Simulation summary

Formula & Case & Functional & Remark & Removal energy at the easiest site found, with any ligands taken from the surface [eV] \\
\hline
initially clean monoclinic HfO2(-111) with 6.9 O per nm² each replaced by 2 Cl & removal of one surface atom as HfCl4(g), surface unit cell of 1.31 nm² & r2SCAN+rVV10 & not checked against measurements; a rebuilt layer, which a real surface needn't reach; an upper bound & 0.97 \\
initially bare Ir(111), after adsorbing 11.8 Cl per nm² & removal of one surface atom as IrCl3(g), 0.76 nm² cell & r2SCAN+rVV10 & not checked against measurements; a rebuilt layer, which a real surface needn't reach; an upper bound & 2.98 \\
Cl/Cu(100) with 15.8 Cl atoms nm⁻² adsorbed on the originally clean surface & removal of one surface atom as CuCl2(g), surface unit cell of 1.01 nm² & rev-vdW-DF2//r2SCAN+rVV10 & not checked against measurements; a rebuilt layer, which a real surface needn't reach; an upper bound & 1.72 \\
rearranged form of amorphous SiO2 with F, after adsorbing 4.1 HF per nm² & removal of one surface atom as SiF4(g), 1.45 nm² cell & RPBE//r2SCAN+rVV10 & not checked against measurements; a rebuilt layer, which a real surface needn't reach; an upper bound; one patch of a glass that a learned potential made & 0.28 \\
HF/β-Si3N4(0001) (adsorbed amount 2.7 nm⁻², surface groups before adsorption: 6.0 F/nm² and 6.0 NH/nm²) & removal of one surface atom as SiF4(g), surface unit cell of 1.50 nm² & rev-vdW-DF2//r2SCAN+rVV10 & not checked against measurements; a rebuilt layer, which a real surface needn't reach; an upper bound & -0.09 \\
initially bare Si(100), with buckled dimers (p(2×2)), after adsorbing 6.8 H per nm² & removal of one surface atom as SiH2(g), 1.18 nm² cell & rev-vdW-DF2//r2SCAN+rVV10 & not checked against measurements; an upper bound & 6.06 \\
initially clean Ge(100)-p(2×2) with buckled dimers after adsorption of 3.1 HBr molecules per nm² & removal of one surface atom as GeBr2(g), surface unit cell of 1.28 nm² & HSE06//r2SCAN+rVV10 & not checked against measurements; an upper bound & 3.71 \\
hydroxyl-terminated MgO(111) slab (13.1 bridging OH/nm²) that has adsorbed 8.7 HF/nm² & removal of one surface atom as MgF2(g), surface unit cell of 0.92 nm² & rev-vdW-DF2//r2SCAN+rVV10 & not checked against measurements; a rebuilt layer, which a real surface needn't reach; an upper bound & 6.59 \\